Computed values

[r2SCAN meta-GGA] monoclinic CoNiPd2Sn4 [P2/m]: formation energy = -0.23 eV per atom
[r2SCAN meta-GGA] monoclinic MgTa2S6 [C2/m]: volume = 18.2 Å³ per atom
[r2SCAN meta-GGA] orthorhombic MgTa2O4 [Pnnm]: formation energy = -2.72 eV per atom
[r2SCAN+U] BaMnO2 [P21/m]: formation energy = -2.35 eV per atom